Computed values

According to r²SCAN with HSE06 band edges, Al on Si's site in Al2SiO5 (Pnnm) (in the growth that favours it most) has a formation energy for E$_F$ in the middle of the band gap of 0.05 eV.